Simulation summary

CdZnS2 in Pna21 / the study of doping limits (r2SCAN+rVV10, against HSE06's band edges) / VBM-referenced Fermi energy at the hole-doping limit -0.26 eV / n-type doping limit below the CBM -0.27 eV / higher of the two doping limits, each measured into the gap from its band edge -0.26 eV
CuTa16Mo7O48 in #1 / r2SCAN+U (remark: the magnetic order is undecided) / maximum local magnetic moment 2.40 μB / spontaneous magnetization 0.12 T / magnetic energy difference ΔE = E_other − E_FM (lowest-energy other order) -3 meV per magnetic atom